First-principles data

Crystal, Space group, Case, Method, Remark, Result, lab value
C2H6Cd, P21/c, -, r2SCAN+D3(BJ), doubtful, reciprocal of the direction-averaged inverse hole effective mass 1.688 mₑ, -
KSnAs, P63mc, -2% biaxial strain in the (10-10) plane, SCAN, -, reciprocal of the direction-averaged inverse hole effective mass 0.325 mₑ; energy difference ΔE with respect to the unstrained lattice 4.899 meV/atom; average in-plane stress (σ_xx + σ_yy)/2 (tensile > 0) -1.244 GPa, -
Y2O2Te, #139, -, DFT (r2SCAN), -, reciprocal of the direction-averaged inverse hole effective mass 0.439 mₑ, -
SiF4, #15, -, HSE06+D3, doubtful, reciprocal of the direction-averaged inverse hole effective mass 7.474 mₑ, -
C16H16N2O4, #2, -, HSE06+D3(BJ), doubtful, reciprocal of the direction-averaged inverse hole effective mass 2.689 mₑ, -
SrMoS4 (strontium molybdenum sulfide), #141, -, GLLB-SC, -, reciprocal of the direction-averaged inverse hole effective mass 2.361 mₑ, -
Ba3Mg4Zn2Sb6 (barium magnesium zinc antimonide), #157, -2.4% strain applied along the [11-20] axis, DFT (r2SCAN), -, reciprocal of the direction-averaged inverse hole effective mass 0.217 mₑ; energy difference ΔE with respect to the unstrained lattice 3.744 meV/atom; stress along the uniaxial loading direction (positive for tension) -1.584 GPa, -
Pb2AlNbO6 (lead aluminum niobium oxide), #225, lattice fixed to that of Ba2AlNbO6, DFT-PBEsol, -, reciprocal of the direction-averaged inverse hole effective mass 0.443 mₑ; Voigt–Reuss–Hill shear modulus 81.69 GPa; Hill Young's modulus E_H 207.9 GPa; C11 232.5 GPa; C12 112.2 GPa, -
Ta2MoO8 (tantalum molybdenum oxide), #35, +2.4% (100) biaxial strain, DFT-PBEsol, -, reciprocal of the direction-averaged inverse hole effective mass 2.577 mₑ; energy difference ΔE with respect to the unstrained lattice 17.69 meV/atom; average in-plane stress (σ_xx + σ_yy)/2 (tensile > 0) 8.072 GPa, -
CaO2, Pa-3, -, r2SCAN+D4, -, reciprocal of the direction-averaged inverse hole effective mass 1.951 mₑ, -
Cs2Hg2Br2I3Cl, #6, -1.6% strain applied along the [001] axis, DFT (r2SCAN), doubtful, reciprocal of the direction-averaged inverse hole effective mass 1.972 mₑ, -
SbNO, #24, -, DFT (r2SCAN), -, reciprocal of the direction-averaged inverse hole effective mass 3.088 mₑ, -
Ga2GeS5, #63, -, DFT-PBEsol, -, reciprocal of the direction-averaged inverse hole effective mass 1.123 mₑ; median of the optical transition energies 4.177 eV, -
Ti2SnZrS8 (titanium tin zirconium sulfide), #156, -, rev-vdW-DF2, doubtful: the gap is so narrow that the bands may be inverted, reciprocal of the direction-averaged inverse hole effective mass 0.812 mₑ, -
Sn3Si3N8, #5, -, DFT-PBEsol, -, reciprocal of the direction-averaged inverse hole effective mass 1.433 mₑ, -
C9H5N, #2, +3% (010) biaxial strain, r2SCAN+rVV10, doubtful: the cell may not be fully relaxed, reciprocal of the direction-averaged inverse hole effective mass 3.256 mₑ, -
Al5PSb4, #160, -, DFT (r2SCAN), -, reciprocal of the direction-averaged inverse hole effective mass 0.229 mₑ, -
Li2Ba2AsBi, P-6m2, on the lattice of Li2Ba2SbBi, DFT (r2SCAN), -, reciprocal of the direction-averaged inverse hole effective mass 0.270 mₑ, -
MgCd4Zn3S8 (magnesium cadmium zinc sulfide), #156, "ε = +1.6% along [0001], all other strain components zero", GAM, -, reciprocal of the direction-averaged inverse hole effective mass 0.612 mₑ, -
Ba2AuP (barium gold phosphide), #160, -, WC, doubtful, reciprocal of the direction-averaged inverse hole effective mass 2.279 mₑ, -
C10H4Cl2N2S, #2, -, r2SCAN+D3(BJ), doubtful, reciprocal of the direction-averaged inverse hole effective mass 1.692 mₑ, -
SrO, Pm-3m, -, PBEsol+D3, -, reciprocal of the direction-averaged inverse hole effective mass 0.679 mₑ, -
Ca2BiSbO6, #148, -, PBEsol+D3, -, reciprocal of the direction-averaged inverse hole effective mass 2.254 mₑ, -
TeSe3O, P1, +3% uniaxial strain along [010], DFT (r2SCAN), "doubtful: the cells may differ in a second way, such as a distortion that only some of them made, so their differences needn't come from the stated change", reciprocal of the direction-averaged inverse hole effective mass 1.232 mₑ; stress along the uniaxial loading direction (positive for tension) 0.278 GPa, -
Cd5ZnS3Se3, #156, -1.5% (10-10) biaxial strain, DFT (r2SCAN), -, reciprocal of the direction-averaged inverse hole effective mass 0.344 mₑ; energy difference ΔE with respect to the unstrained lattice 3.216 meV/atom; average in-plane stress (σ_xx + σ_yy)/2 (tensile > 0) -1.191 GPa, -
B1 AlN, -, +1.5% strain applied along the [001] axis, WC, -, reciprocal of the direction-averaged inverse hole effective mass 0.614 mₑ, -
Ba4NiNbO8 (barium nickel niobium oxide), #65, -, DFT (r2SCAN), doubtful, reciprocal of the direction-averaged inverse hole effective mass 0.801 mₑ, -
AlZn2SbO6, #146, -, DFT-PBEsol, -, reciprocal of the direction-averaged inverse hole effective mass 2.474 mₑ; Voigt–Reuss–Hill shear modulus 96.32 GPa; Hill Young's modulus E_H 249.4 GPa; C11 368.0 GPa; C12 158.9 GPa, -
ZnS (zinc sulfide), #156, "-2.4% (11-20) biaxial strain, out-of-plane dimension fixed", DFT (r2SCAN), -, reciprocal of the direction-averaged inverse hole effective mass 0.443 mₑ; energy difference ΔE with respect to the unstrained lattice 14.20 meV/atom; average in-plane stress (σ_xx + σ_yy)/2 (tensile > 0) -4.902 GPa, "unstrained ZnS (phase not stated): hole mass = 0.58 m_e (300 K, zincblende and wurtzite not distinguished)"
Na2Mg2AsP, P-4m2, on the lattice of Na2Cd2AsP, TPSS, -, reciprocal of the direction-averaged inverse hole effective mass 0.291 mₑ, -
SrAgAuSiTe3Se, P1, -, TASK, -, reciprocal of the direction-averaged inverse hole effective mass 0.461 mₑ, -
LuSbO4, I41/a, -, r2SCAN+D3(BJ), doubtful, reciprocal of the direction-averaged inverse hole effective mass 2.739 mₑ, -